Formula & Space group & Method & Remark & Result \\
\hline
Tl(0001) coating on corundum-type Al₂O₃(011̄2) & - & r2SCAN+rVV10 & this method failed a lab check: a work of adhesion's change between two substrates & ideal work of separation (W_sep) 0.520 J m⁻²; work of adhesion (lesser of the work of separation and twice the metal surface energy) 0.521 J m⁻²; wetting angle 83.6 degrees \\
MoSi2N4 on InSe & - & r2SCAN+rVV10 & - & interlayer binding energy per unit area 15.5 meV Å⁻²; van der Waals gap 3.37 Å; interface dipole barrier -0.123 eV \\
SrMg₂N₂(0001)/Ge(111) stack & - & r2SCAN+rVV10 with HSE06 band edges & - & valence band offset (SrMg₂N₂ relative to Ge) -1.12 eV; conduction band offset (SrMg₂N₂ relative to Ge) 1.16 eV \\
ZnPS3 on SnS2 & - & r2SCAN+rVV10 with HSE06 band edges & this method failed a lab check: barrier for holes & valence band offset (SnS₂ relative to ZnPS₃) -0.639 eV \\
RbLuS₂(0001)/GaS(0001) stack & - & r2SCAN+rVV10 with HSE06 band edges & - & valence band offset (RbLuS₂ relative to GaS) 1.84 eV; conduction band offset (RbLuS₂ relative to GaS) 2.79 eV \\
SiSe₂(110)/Si(100) stack & - & r2SCAN+rVV10 with HSE06 band edges & - & valence band offset (SiSe₂ relative to Si) -1.90 eV; conduction band offset (SiSe₂ relative to Si) -0.362 eV \\
CaS(100) covered by LaNi₂(100) & - & r2SCAN+rVV10 & this method failed a lab check: work of separation & separation work 0.927 J m⁻² \\
Fd-3m NdMg2(110) on R-3c AlF3(11-20) & - & r2SCAN+rVV10 & - & minimum interfacial distance 1.98 Å; potential step due to the interface dipole -1.99 eV \\
HfO₂–Ba₃Ti interface & - & r²SCAN & a learned potential made the glass; this method failed a lab check: effective work function on HfO₂ & metal gate effective work function 3.26 eV \\
Pd(001) coating on MgO(001) & - & r2SCAN+rVV10 & - & interlayer distance at the interface 2.47 Å \\
Au(110)/Sr₂Si(010), coincidence cell 2 & - & r2SCAN+rVV10 with HSE06 band edges & this method failed a lab check: a barrier's change between two metals on one substrate & barrier height Φ_Bn 0.429 eV; barrier height Φ_Bp 0.363 eV \\
Fm-3m NaCl(100) on Fm-3m SrF2(110) & - & r2SCAN+rVV10 with HSE06 band edges & - & valence band offset (NaCl relative to SrF₂) 2.62 eV; conduction band offset (NaCl relative to SrF₂) 0.239 eV \\
R3m NiS(11-20) on Fm-3m Al(110) & - & r2SCAN+rVV10 & - & separation work 2.25 J m⁻²; minimum interfacial distance 2.22 Å; Φ(NiS) − Φ(Al) 1.46 eV \\
Pbcn W2C(010) on Pna21 BeSiN2(010) & - & r2SCAN+rVV10 & - & minimum interfacial distance 1.86 Å; potential step due to the interface dipole 0.573 eV \\
TiO₂(110) [P4₂/mnm]/RuP₂(010) stack & - & r2SCAN+rVV10 with HSE06 band edges & - & valence band offset (TiO₂ relative to RuP₂) -1.87 eV; conduction band offset (TiO₂ relative to RuP₂) 0.456 eV \\
In₄Se₃(100) covered by Ir₂Si(001), coincidence cell 2 & - & r2SCAN+rVV10 & - & minimum interfacial distance 2.56 Å; potential step due to the interface dipole 0.618 eV \\
PtTeSe on ZrSSe & - & r2SCAN+rVV10 with HSE06 band edges & this method failed a lab check: barrier for holes & valence band offset (ZrSSe relative to PtTeSe) -0.619 eV \\
Sn(100) coating on β-gallia-type Ga₂O₃(100) & - & r2SCAN+rVV10 & - & interlayer distance at the interface 3.10 Å \\
Ti3GeO8 & C222 & r²SCAN & - & magnetic moment 0.0 μB/atom \\
AlInN₂(010) [wurtzite (10-10)]/Tb₂O₂Te(101) stack & - & r2SCAN+rVV10 with HSE06 band edges & 4f levels left out & valence band offset (AlInN₂ relative to Tb₂O₂Te) -1.64 eV; conduction band offset (AlInN₂ relative to Tb₂O₂Te) -0.888 eV \\
Al(111) covered by VIr₃(111) & - & r2SCAN+rVV10 & - & separation work 5.30 J m⁻²; minimum interfacial distance 2.54 Å; Φ(VIr₃) − Φ(Al) 1.19 eV \\
Mo₂N(100) covered by ScGe(001) & - & r2SCAN+rVV10 & - & separation work 2.60 J m⁻²; minimum interfacial distance 2.21 Å; Φ(ScGe) − Φ(Mo₂N) -0.282 eV \\
2D heterostructure ZrNI/MgAl₂Se₄ & - & HSE06 with r2SCAN's spin-orbit shift & - & calculated energy gap of MgAl₂Se₄ 2.10 eV; calculated energy gap of ZrNI 1.17 eV \\
P63/mmc VP(10-10) on Fm-3m SrTe(100) & - & r2SCAN+rVV10 & this method failed a lab check: work of separation & separation work 0.452 J m⁻² \\